{"formula": "ordered Ta0.5Nb0.5CoSi", "sg": "P-4m2, no. 115", "xc": "HSE", "density [g/cm³]": 8.607, "mean distance to the nearest neighbour [Å]": 2.411, "mean distance from Nb to its 4 nearest neighbours [Å]": 2.410, "mean distance from Ta to its 4 nearest neighbours [Å]": 2.414}
{"formula": "HfTa2", "sg": "P6/mmm", "xc": "r²SCAN", "density [g/cm³]": 15.16, "mean distance to the nearest neighbour [Å]": 2.835, "lattice constant a [Å]": 4.875, "lattice constant c [Å]": 2.876, "mean distance from the Ta site to its 11 nearest neighbours [Å]": 3.014}